First-principles data

Crystal, Space group, Functional, Result
TiY2Rb2Se6, C2/m, r2SCAN+rVV10, energy separation between the two highest valence bands 0.00 eV
WNb5Ta4, P4/mmm, r²SCAN, unscreened Drude plasma energy 7.87 eV; minimum unscreened plasma energy over polarizations 6.88 eV; first (lowest) plasmon energy 14.00 eV; negative of the ratio of the real to the imaginary part of the permittivity at 633 nm 0.07; αs (opaque sample) 32 %; T_vis of a 10 nm film 27 %
PbEu3I8, P3m1, r2SCAN+rVV10, electron eff. mass (ab plane) 0.30 m0
Ca4AlSn3, I4/mcm, r²SCAN, shear modulus 23.6 GPa; elastic modulus 59.5 GPa; Poisson ratio (ν) 0.26; density 4.07 g/cm^3; modulus of hydrostatic compression 41.6 GPa; universal anisotropy index A^U 0.49
LiCaPdF6, P42nm, r²SCAN, mean atomic volume 13.1 Å^3/atom
Zn(C2NF3)2(AsF6)2, P21/c, r2SCAN+rVV10, hole mass parallel to the c-axis 11 m0; hole effective mass along the b axis 18 m0
GdICl2, C2/m, r2SCAN+rVV10 shifted to the HSE06 gap, "refractive index at 589 nm at 35° to the c axis 1.80; refractive index for 589 nm light polarised at an angle of 47° to the a-axis 1.88; n (E ∥ b, λ = 589 nm) 1.90"
Tl2RbI3, I4/mmm, r2SCAN+rVV10, in-plane (ab) hole effective mass 0.44 m0; hole mass parallel to the c-axis 3.4 m0
HgAg6F8, R-3, HSE06, computed band gap 1.60 eV
InSc2Se, R3m, r²SCAN, occupation n_3d per Sc atom 1.9; occupied Sc 3d band center relative to the Fermi level -2.11 eV; occupation n_5s per In atom 1.3; occupied In 5s band center relative to the Fermi level -5.19 eV; occupation n_5p per In atom 2.4; occupied In 5p band center relative to the Fermi level -1.86 eV
NbTaP, Pnma, r²SCAN, dNN(Ta–P) 2.49 Å; dNN(Nb–P) 2.61 Å
GaTi3, I4/mmm, r²SCAN, plasma energy ħω_p 2.47 eV; root-mean-square Fermi velocity 2.33 ×10⁵ m/s; product of resistivity and mean free path 21.9 ×10⁻¹⁶ Ω m²; plasma frequency along the direction where it is lowest 1.70 eV; maximum plasma energy ħω_p 2.77 eV; ρ0λ along the best axis 18.4 ×10⁻¹⁶ Ω m²
Ni2USi2, I4/mmm, r²SCAN, occupation n_6d per U atom 3.0; occupied U 6d band center relative to the Fermi level -3.40 eV; occupation n_5f per U atom 2.8; occupied U 5f band center relative to the Fermi level -0.93 eV; occupation n_3d per Ni atom 8.8; occupied Ni 3d band center relative to the Fermi level -2.44 eV
NiLiCs2F6, C2/m, r2SCAN+U, average partial charge on cesium by Bader partitioning 0.93 e; average partial charge on lithium by Bader partitioning 0.91 e; average partial charge on nickel by Bader partitioning 1.70 e; average partial charge on fluorine by Bader partitioning -0.75 e
C9H14N2O2, P21, HSE06, computed band gap 5.94 eV
Sn2H3CPO3Cl2, P-1, r2SCAN+rVV10, effective mass of holes at 10° to the ac-plane normal 1.0 m0; hole mass along an axis tilted 12° from [10−1] 4.0 m0; mh* (29° from a) 7.3 m0